optB88-vdW gives monoclinic MgGeO3 (C2/m) a hole mass (harmonic mean over directions) of 3.008 m_e. PBE+U gives rhombohedral CrRh2BiO6 (R3) a largest spin moment on one atom of 2.970 μB.